Ca2AlRuO6 (P4/mmm) by r²SCAN shifted to the HSE06 gap -> refractive index at long wavelengths 2.51, electronic permittivity 6.30, refractive index at 589 nm 2.98, birefringence at long wavelengths 0.007, birefringence at 589 nm 0.124, onset of direct absorption at 1 per μm 2.47 eV
monoclinic boron sulfide (Cc) by r²SCAN shifted to the HSE06 gap -> refractive index at long wavelengths 2.56, electronic permittivity 6.55, refractive index at 589 nm 2.67, birefringence at long wavelengths 0.038, birefringence at 589 nm 0.053, Abbe number 19
ScHCl2 (P63/mmc) by r²SCAN+rVV10 shifted to the HSE06 gap -> refractive index at long wavelengths 2.10, electronic permittivity 4.43, refractive index at 589 nm 2.18, birefringence at long wavelengths 0.160, birefringence at 589 nm 0.196, Abbe number 21
rhombohedral Tl₂AgIn₃F₁₂ (R3̄m) by r²SCAN shifted to the HSE06 gap -> refractive index at long wavelengths 1.60, electronic permittivity 2.55, refractive index at 589 nm 1.62, birefringence at long wavelengths 0.027, birefringence at 589 nm 0.029, Abbe number 41
orthorhombic NaTlCa₂O₄ (Imma) by r²SCAN shifted to the HSE06 gap -> refractive index at long wavelengths 2.03, electronic permittivity 4.10, refractive index at 589 nm 2.11, birefringence at long wavelengths 0.118, birefringence at 589 nm 0.136, Abbe number 14
triclinic tin dichloride difluoride (P1̄) by r²SCAN+rVV10 shifted to the HSE06 gap -> refractive index at long wavelengths 1.65, electronic permittivity 2.73, refractive index at 589 nm 1.68, birefringence at long wavelengths 0.181, birefringence at 589 nm 0.201, Abbe number 35
CsLi2BaBr5 (P4/mmm) by r²SCAN+rVV10 shifted to the HSE06 gap -> refractive index at long wavelengths 1.76, electronic permittivity 3.09, refractive index at 589 nm 1.79, birefringence at long wavelengths 0.011, birefringence at 589 nm 0.012, Abbe number 38
trigonal BaHoIO₆ (P312) by r²SCAN shifted to the HSE06 gap -> refractive index at long wavelengths 1.77, electronic permittivity 3.14, refractive index at 589 nm 1.80, birefringence at long wavelengths 0.052, birefringence at 589 nm 0.056, Abbe number 43
β-NaFeO2-type magnesium silicon nitride by r²SCAN shifted to the HSE06 gap -> refractive index at long wavelengths 1.97, electronic permittivity 3.87, refractive index at 589 nm 2.00, birefringence at long wavelengths 0.019, birefringence at 589 nm 0.021, Abbe number 45
monoclinic Cs₂BaCeSe₄ (P2/m) by r²SCAN+rVV10 shifted to the HSE06 gap -> refractive index at long wavelengths 2.28, electronic permittivity 5.20, refractive index at 589 nm 2.72, birefringence at long wavelengths 0.190, birefringence at 589 nm 0.466, onset of direct absorption at 1 per μm 1.89 eV
tetragonal Li₂HgSiTe₄ (I4̄2m) by r²SCAN+rVV10 shifted to the HSE06 gap -> refractive index at long wavelengths 2.75, electronic permittivity 7.56, refractive index at 589 nm 3.29, birefringence at long wavelengths 0.141, birefringence at 589 nm 0.339, onset of direct absorption at 1 per μm 1.70 eV
monoclinic CaLaAl₃O₇ (P2₁) by r²SCAN shifted to the HSE06 gap -> refractive index at long wavelengths 1.73, electronic permittivity 2.99, refractive index at 589 nm 1.75, birefringence at long wavelengths 0.010, birefringence at 589 nm 0.012, Abbe number 53
orthorhombic KCuUTe₃ (Cmcm) by r²SCAN+rVV10 shifted to the HSE06 gap -> refractive index at long wavelengths 2.71, electronic permittivity 7.32, refractive index at 589 nm 3.51, birefringence at long wavelengths 0.382, birefringence at 589 nm 1.533, onset of direct absorption at 1 per μm 1.99 eV
trigonal NdSmGeI₂ (P3m1) by r²SCAN+rVV10 shifted to the HSE06 gap -> refractive index at long wavelengths 3.62, electronic permittivity 13.1, refractive index at 589 nm 2.35, birefringence at long wavelengths 1.082, birefringence at 589 nm 1.314, onset of direct absorption at 1 per μm 0.72 eV
monoclinic C₄H₈CdO₆ (P2₁/c) by r²SCAN+rVV10 shifted to the HSE06 gap -> refractive index at long wavelengths 1.58, electronic permittivity 2.48, refractive index at 589 nm 1.59, birefringence at long wavelengths 0.145, birefringence at 589 nm 0.153, Abbe number 60
monoclinic Li₄MnCr₃(PO₄)₄ (Pm) by r²SCAN+U shifted to the HSE06 gap -> refractive index at long wavelengths 1.68, electronic permittivity 2.81, refractive index at 589 nm 1.69, birefringence at long wavelengths 0.010, birefringence at 589 nm 0.018, Abbe number 52